Simulation summary

Q: What does HSE06 give for monoclinic Ge2SbTe3 (space group P21/m, monoclinic) (remark: doubtful: it includes the strain energy of another functional's geometry)?
A: The heat of formation is 0.01 eV per atom.

Q: What does r²SCAN give for a neutral Cu-on-Ni antisite (6-fold site) in CuCo3Ni2S8 (space group R3m) (28-atom cell)?
A: The density of electronic states g(E) within roughly 0.4 eV on either side of the Fermi level is 0.496 states/eV per atom.

Q: What does PBEsol give for gallium at the germanium position (site 1 of 2) in tetragonal Y8AuGe5 (space group I-4, tetragonal) (substitution level 1/10)?
A: The ΔE_sub is 1.12 eV.

Q: What does PBEsol give for triclinic RbCdInIBr5 (space group P1, triclinic)?
A: The conduction-band effective mass is 0.51 mₑ.